First-principles data

Crystal & Space group & Case & Theory & Remark & Result \\
\hline
bilayer of GaSe-type Ga2SeTe (Se-Ga-Ga-Te from the bottom) on ZrSe2 in AbC BccB stacking & - & sites lettered from the bottom, anions in capitals, strained to a common lattice & HSE06 on r²SCAN+rVV10 geometries & not checked against measurements & VB edge position at Γ relative to E$_{vac}$ on the upper side -5.322 eV; layer 1 contribution to the VBM (layers counted from the bottom) 0.00 %; layer 2 contribution to the VBM (layers counted from the bottom) 100 %; CB edge position (M point) vs. top vacuum level -4.628 eV; fraction of the CBM state localized on layer 1 from the bottom 99 %; fraction of the CBM state localized on layer 2 from the bottom 1 % \\
H-decorated B_Si near the (001) Si–HfO$_{2}$ interface & - & 0.0 Å into the amorphous HfO2 from interface 1, the upper (001) face of Si against HfO2 & hybrid DFT (HSE06) & one site in one model; includes a wider rearrangement of the stack; the passivant doesn't stay bonded at the defect; not checked against measurements & binding energy referenced to interstitial hydrogen 7.9 Å inside the silicon (positive when bound, Fermi level at the silicon valence band edge) 2.00 eV \\
the aqueous cleavage of the Ge-O bond of Ge(OGeH3)(OH)2-OGeH3 (a cluster model of GeO2) by acid hydrolysis with H3O⁺ & - & 3 further explicit waters, etchant at 1 mol/L, associative path & LC-ωPBE-D3(BJ)/SMD//B3LYP-D4 & this method missed its lab check; probably too high, as the hydronium must stay beside the bond & G(reactant complex) − G(separated reactants) at 25 °C 20.0 kJ/mol; Gibbs free energy of the first transition state (Ge-O bond formation and H transfer) relative to the separated reactants at 25 °C 43.6 kJ/mol; relative Gibbs energy of intermediate 1 (adduct, 25 °C, separated reactants = 0) 39.5 kJ/mol; ΔG(separated reactants → adduct Int2) at 25 °C 50.5 kJ/mol; G$_{rel}$ of the 3rd TS (Ge-O bond-breaking step, T = 25 °C, zero at isolated reactants) 51.8 kJ/mol; Gibbs free energy change from the separated reactants to the product complex at 25 °C 28.4 kJ/mol \\
bare (010) surface of NiSi (space group Pnma, b < a and b < c) & - & C atom (bonded to 2 H, N and C; C-N 1.49 Å, C-C 1.52 Å; one of 2 alike) of intact adsorbed SiH2(NEt2)2, coverage 0.44 per nm² & r²SCAN ΔSCF on r²SCAN+rVV10 geometries & its lab check passed, but had no case like this; the thin slab distorts; the surface is metastable, as it has a lower form & binding energy of the C 1s photoemission line (zero at the Fermi level, calibrated using one measured line) 285.85 eV \\
gaseous InMe2(vinyl) & - & name: dimethyl(vinyl)indium & binary-encounter-Bethe (BEB) theory on G0W0 levels//ωB97X-D3(BJ) & not checked against measurements & total ionisation cross section σ$_{ion}$ for 10 eV electrons 0.187 Å²; total ionisation cross section σ$_{ion}$ for 12 eV electrons 1.09 Å²; total ionisation cross section σ$_{ion}$ for 15 eV electrons 2.94 Å²; total ionisation cross section σ$_{ion}$ for 20 eV electrons 6.65 Å²; total ionisation cross section σ$_{ion}$ for 30 eV electrons 11.8 Å²; total ionisation cross section σ$_{ion}$ for 50 eV electrons 15.9 Å² \\
Si(110), with one H on each top Si atom & - & etch step (*Si)Si(OH)3 + H2O(g) → *SiH + Si(OH)4(g) (H2O breaking the last Si-Si back bond; once the site has reacted with 2 H2O), 1.25 nm² cell & r²SCAN+rVV10 & its k-points omit Γ, so the gap may be too wide; may include the relief of strain in an etched pit & calculated post-step slab gap (thin slab, incl. surface states, free of gaseous products) 2.12 eV \\
baddeleyite-type HfO$_{2}$ & - & Ba–W complex (Ba$_{\mathrm{Hf}}$–W$_{\mathrm{Hf}}$), in its lowest form at each charge & DD-r²SCAN & not checked against measurements & ΔV$_{rel}$ (q = -1, E$_{F}$ = E$_{V}$) 21.2 Å^3; relaxation volume in charge state -1 with the Fermi level at the conduction band minimum 19.9 Å^3 \\
heavily doped InSb (F-43m) with 3.12% substitution of In by Ge ([Ge] = 4.5×10²⁰ cm⁻³) & - & periodic array of neutral dopants, at the undoped r2SCAN+rVV10 lattice, no spin-orbit coupling & DFT (r2SCAN) & the same calculation in HSE06 missed its lab check & calculated band gap change of the undoped host at the same electron concentration in a jellium background -0.002 eV \\
RhAl & Pm-3m & Cr on Rh's site, rich limits set by the pure elements or spontaneous vacancies, ignoring other compounds & RPBE on r²SCAN geometries & not checked against measurements & dissolution energy of Cr from bulk Cr (Rh-rich) 1.92 eV; dissolution energy of Cr from bulk Cr (Al-rich) 0.33 eV \\
the reaction SiH2Cl2* → SiHCl2* + H* on Si-terminated CoSi2(111) precovered with 4.0 (Cp) per nm² & - & 1.49 nm² cell & rev-vdW-DF2 & the layer has a lower arrangement that the search missed; the layer rearranges into a higher form than its reference, and a lower one may exist & Si-H bond length in the transition state (breaking bond) 1.58 Å; ν‡ (magnitude of the imaginary frequency, fixed slab) 42 cm⁻¹; net atomic Bader charges summed over the adsorbate in the transition state -0.09 e; ZPE difference between transition state and initial state -0.02 eV \\
monoclinic HfO2(001) on amorphous SiO2 & - & O atom (bonded to 3 Si at 1.77 to 1.88 Å; 2.2 Å from the defect's centre; 2.6 Å into the amorphous SiO2 from the interface) at an O vacancy (charge +2; 4.6 Å into the amorphous SiO2 from the interface) in a stack & HSE06 ΔSCF & atoms' shifts narrowly missed their lab check; one small model of the interface; includes this model's interface dipole & O 1s binding energy shift with respect to the average peak position within the monoclinic HfO$_{2}$ without the defect 4.53 eV \\
adsorbed SiH$_{4}$ on tetragonal MoSi$_{2}$(112) (Si termination, 6.5 I/nm² preadsorbed) & - & 1.24 nm² cell & optB88-vdW//rev-vdW-DF2 & the same calculation in rev-vdW-DF2 missed its lab check on clean surfaces; the surface itself rearranges; the layer has a lower arrangement that the search missed & surface binding energy of the adsorbate, E$_{b}$ (negative if bound) -0.37 eV; adsorption energy relative to that on the clean surface (positive = destabilized) -0.09 eV \\
gas-phase dissociation GaMe3(SMe2) → GaMe3 + Me2S & - & - & CCSD(T)//ωB97X-D3(BJ) & not checked against measurements & energy required to break the bond at T = 0 K 0.58 eV \\
amorphous In-Zn oxide (In:Zn = 1:1) & - & In atom (neighbours O at 2.07, 2.11, 2.17 and 2.22 Å; H at 1.88 Å; nearest metal Zn at 3.01 Å; 1.88 Å from the defect) at interstitial H (charge -1; as H on metal; nearest metals In at 1.9 Å, Zn at 2.0 Å, In at 2.2 Å, In at 3.0 Å and In at 3.4 Å) & r²SCAN ΔSCF & not checked against measurements; a learned potential made the glass; usually not the lowest form at this charge; includes a lasting rearrangement of the glass; without the cell's charged background, about 0.2 eV higher per unit of positive charge & In 3d core-level shift (CLS) from the mean In binding energy in the pristine film 0.02 eV \\
amorphous ternary oxide containing gallium and zinc in a mole ratio of 1 to 1 & - & Zn atom (neighbours O at 1.94, 1.97 and 2.03 Å; H at 1.72 Å; nearest metal Ga at 2.76 Å; 1.72 Å from the defect) at an O vacancy holding one H (charge +1; as H on metal; the missing O was bonded to 1 Ga and 3 Zn; nearest metals Zn at 1.9 Å, Zn at 1.9 Å, Ga at 2.0 Å, Zn at 2.4 Å and Zn at 3.7 Å) & LAK ΔSCF on r²SCAN geometries & not checked against measurements; a learned potential made the glass; without the cell's charged background, about 0.2 eV higher per unit of positive charge & Zn 2p core-level shift (CLS) from the mean Zn binding energy in the pristine film 0.65 eV \\
monoclinic ZrO$_{2}$ & - & Mg–Y complex (Mg$_{\mathrm{Zr}}$–Y$_{\mathrm{Zr}}$), charge -1, atom: Y with 7 O at 2.18 to 2.86 Å, part of the defect & HSE06 ΔSCF on r²SCAN geometries & such values missed their lab check, which had only other elements & Y 3d core-level binding energy shift relative to substitutional Y on the Zr site in charge state -1 0.32 eV \\
bare cubic TaN(100), distorted & - & C atom (bonded to H, C and S, and to Ta of the surface; one of 2 alike) of intact adsorbed thiophene, coverage 0.65 per nm² & r²SCAN+rVV10 & the thin slab distorts; the surface is metastable, as it has a lower form & interatomic distance between bonded C and H atoms 1.09 Å; interatomic distance between bonded C atoms 1.48 Å; interatomic distance between bonded C and S atoms 1.87 Å; adsorbate–surface C–Ta bond length 2.31 Å; Δz above the uppermost heavy atom of the adsorbate-free surface 1.6 Å \\
third intermediate in the aqueous oxidation of the Ge-Si bond of GeH(OH)2-SiH3 (a cluster model of SiGe) by H2O2 with F⁻ & - & 3 further explicit waters, etchant at 1 mol/L, its parts already together, multistep oxidation; at this point: with the bond broken and nothing in its place & B3LYP-D4/C-PCM & - & length of the Ge–Si bond to the leaving group 5.180 Å \\
In solute at the Σ3 (112)[1-10] STGB in fcc Rh & - & one solute atom per 0.71 nm² & RPBE & only its sign in r2SCAN was checked against measurements & Δ(2γ_int) per solute atom in the Rice-Wang model, solute in the as-cleaved position (negative = embrittling) -0.47 eV \\
As_Ga near the Al$_{2}$O$_{3}$/In$_{0.5}$Ga$_{0.5}$As(001) heterointerface on the cation-terminated face & - & 9.3 Å into the In0.5Ga0.5As from interface 2, the lower cation-terminated (001) face of In0.5Ga0.5As against Al2O3, at a site bonded to 4 As & TASK & one site in one model; shallow levels aren't counted & stable charge state at the VBM of In$_{0.5}$Ga$_{0.5}$As 2 e; stable charge state at the CBM of In$_{0.5}$Ga$_{0.5}$As 0.00 e \\
monoclinic Al$_{7}$BN$_{8}$ & Cm & substitutional Ru impurity at the Al site, an ordered alloy, on the 4b site with 4 N neighbours at a mean 1.90 Å & hybrid DFT (HSE06) & - & distance between Ru and its nearest neighbor N in the -3 charge state 2.09 Å; off-centre displacement of the Ru atom at charge -3 0.50 Å \\
low quartz (SiO$_{2}$) & - & S–Sn complex (S$_{\mathrm{O}}$–Sn$_{\mathrm{Si}}$), net spin 0 μB at charge +2 and 1 μB at charge +1, in a metastable form at charge +1 & DFT (r2SCAN) & it has rearranged away from the named sites; one charge is never the lowest (negative U); one vibration describes it poorly; such values missed their lab check & HR factor, q = +2, starting at the q = +1 geometry 56; effective phonon energy at charge +2, +2/+1 configuration coordinate 20 meV; HR factor, q = +1, starting at the q = +2 geometry 98; effective phonon energy at charge +1, +2/+1 configuration coordinate 15 meV; emission linewidth at 0 K for electron capture by the +2 charge state 0.56 eV \\
3C-SiC & F-43m & Li on Si's site, charge -1, 2 unpaired electrons, no free-carrier scattering & HSE06 (partly with r²SCAN force constants) + T-matrix and Boltzmann transport & the same calculation in r2SCAN missed its lab check on dopants that give free carriers; the defect's scattering is probably a little low; leaves out scattering by the defect's spin or reorientation; may not be converged in the phonon mesh; rough, as its electronic state depends on the k-points & lattice thermal conductivity (LTC) with 1 × 10^17 defects/cm^3 at T = 300 K 540 W/mK; κ$_{ph}$ (T = 300 K, n$_{def}$ = 1 × 10¹⁸ cm⁻³) 528 W/mK; κ$_{lat}$(300 K) at a defect concentration of 1×10¹⁹ cm⁻³ 446 W/mK; κ$_{L}$ at 300 K with 1 × 10²⁰ defects/cm³ 242 W/mK; κ$_{lat}$(300 K) at a defect concentration of 1×10²¹ cm⁻³ 92.6 W/mK \\
gas-phase protolysis Ir(acac)3 + HI → Ir(acac)2I + Hacac & - & Hacac: acetylacetone (enol), acac: acetylacetonate & transition-state theory with Eckart tunneling on PBE0-D3(BJ)//ωB97X-D3(BJ) & the same calculation in ωB97M-V missed its lab check on rates & base-10 logarithm of the limiting high-pressure rate constant k$_{∞}$ in cm³ molecule⁻¹ s⁻¹ at 100 °C -26.0; base-10 logarithm of the limiting high-pressure rate constant k$_{∞}$ in cm³ molecule⁻¹ s⁻¹ at 200 °C -23.3; base-10 logarithm of the limiting high-pressure rate constant k$_{∞}$ in cm³ molecule⁻¹ s⁻¹ at 300 °C -21.5; base-10 logarithm of the limiting high-pressure rate constant k$_{∞}$ in cm³ molecule⁻¹ s⁻¹ at 400 °C -20.3 \\